Calculated properties

Within HSE06, UTiF₇ [#4] is found to have a calculated bandgap of 2.3 eV.
Rb₃NpO₄(OH)₂·H₂O [#14] was studied in HSE06, where its calculated bandgap equals 3.7 eV.
Within r2SCAN, CaLaNi₁₀ [#47] is found to have a calculated bandgap of 0.0 eV.
C10H10Cu3N4O12 [P21/c] was studied in HSE06, where its calculated bandgap equals 3.6 eV.